First-principles data

ZrTaFeAl3 (R3m) was studied in DFT-HSE06, where its density of states within about 0.2 eV of the Fermi level equals 0.418 states/eV per atom, its spin polarisation near the Fermi level equals -24.62 % and its largest spin moment on one atom equals 3.067 μB.

Within DFT-r2SCAN, ScTaO2 (R3m) (fixed ScTaN2 cell) is found to have a density of states within about 0.2 eV of the Fermi level of 0.483 states/eV per atom, a mean Fermi velocity of 2.781 10⁵ m/s, a Drude plasma energy (mean over directions) of 3.564 eV, a Drude plasma energy (in the basal plane) of 3.650 eV, a Drude plasma energy (along c) of 3.386 eV and a resistivity times mean free path, ρλ (mean over directions) of 14.72 10⁻¹⁶ Ω m².

Within r2SCAN+SOC, SnCSi (Imm2) is found to have a density of states within about 0.2 eV of the Fermi level of 0.185 states/eV per atom.

Within DFT-PBEsol, TaTiFe4 (F-43m) (fixed HfTiFe4 cell) is found to have a density of states within about 0.2 eV of the Fermi level of 1.233 states/eV per atom, a spin polarisation near the Fermi level of -28.73 % and a largest spin moment on one atom of 1.663 μB.

Within DFT-HSE06, PdPtNi2GeSi (P4mm) (-0.8% [110] uniaxial strain) is found to have a density of states within about 0.2 eV of the Fermi level of 0.115 states/eV per atom, an energy relative to the unstrained cell of 0.666 meV/atom and a uniaxial stress, positive in tension of -2.078 GPa.

Within WC, CaLuS2 (P4/mmm) is found to have a density of states within about 0.2 eV of the Fermi level of 0.280 states/eV per atom and a mean Fermi velocity of 8.109 10⁵ m/s.

Within vdW-DF-cx, YMo5 (P4/mmm) (fixed ScMo5 cell) is found to have a density of states within about 0.2 eV of the Fermi level of 0.744 states/eV per atom.

InSH (P-6m2) was studied in DFT-r2SCAN, where its density of states within about 0.2 eV of the Fermi level equals 0.265 states/eV per atom and its mean Fermi velocity equals 5.177 10⁵ m/s.

Within DFT (LDA), MoSi2 (Cmcm) is found to have a density of states within about 0.2 eV of the Fermi level of 0.387 states/eV per atom.

Within rSCAN, ScY3Ag2 (P4/mmm) (fixed LaY3Ag2 cell) is found to have a density of states within about 0.2 eV of the Fermi level of 1.204 states/eV per atom.

Within vdW-DF2, PtNO2F6 (Cmmm) is found to have a density of states within about 0.2 eV of the Fermi level of 0.706 states/eV per atom, a spin polarisation near the Fermi level of -74.81 % and a largest spin moment on one atom of 0.452 μB.

Within rev-vdW-DF2, In2Al2AsN3 (P3m1) is found to have a density of states within about 0.2 eV of the Fermi level of 0.171 states/eV per atom.